First-principles data

crystal; symmetry; system; functional; result
TiSi2-type RuAl2; -; biaxially strained by -3% in the (001) plane, cell otherwise fixed; PBEsol; lowest q = 0 optical phonon frequency ν_opt (minus sign if imaginary) 149.0 cm-1
ordered Ba0.25Sr0.5Ca0.25Se; P2/m; uniaxially strained by -1% along [100]; PBEsol; lowest q = 0 optical phonon frequency ν_opt (minus sign if imaginary) 61.80 cm-1
Ba4MgAl; P4/mmm; -; SevenNet-0 (machine-learned potential); lowest q = 0 optical phonon frequency ν_opt (minus sign if imaginary) 10.45 cm-1
Au2InGaTe4; I-42m; -; r2SCAN; lowest q = 0 optical phonon frequency ν_opt (minus sign if imaginary) 11.15 cm-1
ordered In0.25Ga0.75P0.5Sb0.5; Pm; -; r2SCAN; lowest q = 0 optical phonon frequency ν_opt (minus sign if imaginary) 24.11 cm-1
Cd2HgZnTe4; Cm; -; r2SCAN; lowest q = 0 optical phonon frequency ν_opt (minus sign if imaginary) 23.02 cm-1
W2CSi; Pmm2; -; PET-MAD-S 1.6 (machine-learned potential); lowest q = 0 optical phonon frequency ν_opt (minus sign if imaginary) 127.6 cm-1
KBaSb; P63/mmc; -; PBEsol; "lowest q = 0 optical phonon frequency ν_opt (minus sign if imaginary) 60.49 cm-1; Tr(κL)/3 at 300 K 1.283 W m-1 K-1; κ_lat ⊥ c at 300 K 1.137 W m-1 K-1; phonon thermal conductivity along the c-axis at 300 K 1.574 W m-1 K-1; average lattice thermal conductivity of the isotopically pure crystal at 300 K 1.288 W m-1 K-1"
Fe2Co; P-3m1; -3% biaxial strain parallel to (0001); r2SCAN; lowest q = 0 optical phonon frequency ν_opt (minus sign if imaginary) 229.8 cm-1
CrAlF6; R-3; -; PBEsol; lowest q = 0 optical phonon frequency ν_opt (minus sign if imaginary) 122.4 cm-1
HfGaAl; P4/nmm; -; MACE-MPA-0 (machine-learned potential); lowest q = 0 optical phonon frequency ν_opt (minus sign if imaginary) 57.65 cm-1
ordered Sc0.6Ga0.2In0.2N; Imm2; -; PBEsol; lowest q = 0 optical phonon frequency ν_opt (minus sign if imaginary) 13.26 cm-1
SrO3; Aea2; under +1.5% shear between [100] and [010]; PBEsol; "lowest q = 0 optical phonon frequency ν_opt (minus sign if imaginary) 58.23 cm-1; mean clamped-ion dielectric constant 3.104; mean long-wavelength refractive index 1.762"
TiMnSb; P4/nmm; -; SevenNet-l3i5 (machine-learned potential); lowest q = 0 optical phonon frequency ν_opt (minus sign if imaginary) 92.93 cm-1
NaAlAsH; P63mc; -; PET-OMat-S (machine-learned potential); lowest q = 0 optical phonon frequency ν_opt (minus sign if imaginary) 53.08 cm-1
TiAu5; Cmmm; -; HSE06; lowest q = 0 optical phonon frequency ν_opt (minus sign if imaginary) 54.59 cm-1
MgBeCd4Se2Te4; C2; +2% uniaxial strain along [010], other dimensions held; r2SCAN; "lowest q = 0 optical phonon frequency ν_opt (minus sign if imaginary) 36.78 cm-1; mean clamped-ion dielectric constant 6.763; mean long-wavelength refractive index 2.601"
Y2In2BN5; R-3m; -; PET-OMAD-S (machine-learned potential); lowest q = 0 optical phonon frequency ν_opt (minus sign if imaginary) -496.8 cm-1
NaAgTe; Cmme; -; LDA; lowest q = 0 optical phonon frequency ν_opt (minus sign if imaginary) -26.78 cm-1
SrSi2; P-3m1; -; PBEsol; "lowest q = 0 optical phonon frequency ν_opt (minus sign if imaginary) 157.5 cm-1; basal-plane resistivity due to electron-phonon scattering at 300 K 19.06 uOhm cm; phonon-limited resistivity along the c axis at 300 K 33.77 uOhm cm; λep 0.247; average distance an electron travels between collisions at 300 K 13.60 nm"
ordered Cd0.4Hg0.4Zn0.2S; R3m; -; r2SCAN; lowest q = 0 optical phonon frequency ν_opt (minus sign if imaginary) 18.80 cm-1
chalcopyrite ZnSnP2; -; uniaxially strained by -0.8% along [001]; HSE06; lowest q = 0 optical phonon frequency ν_opt (minus sign if imaginary) 86.31 cm-1
CoIrGe2; Pmn21; uniaxially strained by -1% along [010]; PBEsol; lowest q = 0 optical phonon frequency ν_opt (minus sign if imaginary) 75.63 cm-1
Si6GeCSn4; C2; biaxially strained by +2.4% in the (001) plane, cell otherwise fixed; r2SCAN; lowest q = 0 optical phonon frequency ν_opt (minus sign if imaginary) 74.37 cm-1